Calculated properties

| compound | symmetry | system | theory | volume [Å^3/atom] |
|---|---|---|---|---|
| Ca5MgTe5S | Cm, no. 8 | - | DFT-r2SCAN | 30.1 |
| Cd6S5Se | R3m, no. 160 | at 1 GPa | DFT-PBEsol | 25.0 |